DFT results

| Compound | Space group | Method | Cell volume per atom [Å³/atom] |
|---|---|---|---|
| BeCu2GeTe4 | I-42m | r2SCAN | 25.7 |